Simulation summary

Calculations on wurtzite zinc oxide with DFT-PBE yield an energy relative to the P42/mnm structure of -23.09 meV/atom.
With DFT-PBE, we obtain for periclase (magnesium oxide) (remark: doubtful: it includes the strain energy of another functional's geometry) an energy relative to the P42/mnm structure of -88.65 meV/atom.